Computed values

At the r2SCAN+U shifted to the HSE06 gap level, NiCaP₂O₇ (P-1) shows an onset of direct absorption at 1 per μm of 5.61 eV, a calculated onset above band gap of 0.11 eV, an onset of direct absorption at 10 per μm of 6.81 eV, a direct absorption at 589 nm of 0.00 per μm and an efficiency of an ideal solar cell 0.5 μm thick by direct absorption of 0.0 %.
At the r2SCAN+rVV10 shifted to the HSE06 gap level, SbSCl₉ (trichlorosulfonium hexachloroantimonate) (R-3m) shows an onset of direct absorption at 1 per μm of 3.20 eV, a calculated onset above band gap of 0.16 eV, an onset of direct absorption at 10 per μm of 3.96 eV, a direct absorption at 589 nm of 0.00 per μm and an efficiency of an ideal solar cell 0.5 μm thick by direct absorption of 2.2 %.
At the r2SCAN shifted to the HSE06 gap level, CsZnPdF5 (Imma) shows an onset of direct absorption at 1 per μm of 3.28 eV, a calculated onset above band gap of 0.36 eV, an onset of direct absorption at 10 per μm of 5.49 eV, a direct absorption at 589 nm of 0.00 per μm and an efficiency of an ideal solar cell 0.5 μm thick by direct absorption of 1.8 %.
At the r2SCAN shifted to the HSE06 gap level, AlGaO₃ (Pna2₁) shows an onset of direct absorption at 1 per μm of 5.33 eV, a calculated onset above band gap of 0.05 eV, an onset of direct absorption at 10 per μm of 6.49 eV, a direct absorption at 589 nm of 0.00 per μm and an efficiency of an ideal solar cell 0.5 μm thick by direct absorption of 0.0 %.